crystal & symmetry & method & computed band gap [eV] \\
\hline
ScPd4Au5 & P-1 & HSE06 hybrid DFT & 0.00 \\